At the optB88-vdW//rev-vdW-DF2 level, HF(a) + O(a) → OH(a) + F(a) on Mo(321) (remark: the same calculation in rev-vdW-DF2 missed its lab check) shows a ΔE‡ from the separately adsorbed reactants of 0.00 eV.
At the optB88-vdW//rev-vdW-DF2 level, the Langmuir–Hinshelwood step cyclo[C(CCH)CHCH(O)CHCH](a) + O(a) → cyclo[C(CC)CHCH(O)CHCH](a) + OH(a) over Ru(10-11) (remark: the same calculation in rev-vdW-DF2 missed its lab check) shows a ΔE‡ from the separately adsorbed reactants of 1.70 eV.